Simulation summary

When the band of the Hf-O stretch of OH bonded to Hf (one mode per cell) at the reacting site before the step O-HfCl2(OH)* + H2O → O-HfCl(OH)2* + HCl (earlier: HfCl4 binds at O-H and loses Cl as HCl, then H2O replaces the grafted group's Cl with OH, releasing HCl) on α-cristobalite SiO₂(101) with a single-silanol density of 4.9 nm⁻² (1.6 nm² cell) is calculated with rev-vdW-DF2 (remark: such values missed their lab check in r2SCAN+rVV10; less sure, as it couples to atoms that were held), the band position (harmonic approximation) is 561 cm^-1.